DFT results

At the r²SCAN level, InAl2As3 (Imm2) shows a calculated band gap of 1.63 eV.

At the LDA level, In3Y4Fe2 (P2/m) shows a calculated band gap of 0.00 eV.

According to r²SCANh, TiMnO4 (P2_1/c) has a calculated band gap of 1.85 eV.

At the MS-PBEl level, Au5Sn (R32) (+1.5% shear strain between [0001] and [1-100]) shows a calculated band gap of 0.00 eV. Experiment gives unstrained Au5Sn (R32) a band gap of 0 eV (a metal, no gap).

At the r²SCAN level, HfSnS2Se2 (C2/m) shows a calculated band gap of 0.00 eV.

At the HSE level, TaSn2S2Se4 (P3m1) shows a calculated band gap of 0.00 eV.

At the HSE level, infinite-layer YNiO2 shows a calculated band gap of 0.00 eV.

According to HSE, Sc2PAs (R-3m) has a calculated band gap of 0.00 eV.